DFT results

At the r2SCAN, from the Fermi surface level, AuIn [Pm-3m] shows a mean plasma frequency of 9.48 eV.
At the r2SCAN, from the Fermi surface level, hexagonal Pt2Si shows a mean plasma frequency of 3.95 eV.